rutile MgF₂, Mo incorporated on the Mg sublattice / DD-RSH-CAM / distance from the Mo atom to its nearest neighbour, F (charge +1): 2.03 Å / displacement of the Mo atom from the lattice site (charge +1): 0.01 Å / distance from the Mo atom to its nearest neighbour, F (charge 0): 2.09 Å / displacement of the Mo atom from the lattice site (charge 0): 0.00 Å / distance from the Mo atom to its nearest neighbour, F (charge -2): 2.07 Å / displacement of the Mo atom from the lattice site (charge -2): 0.80 Å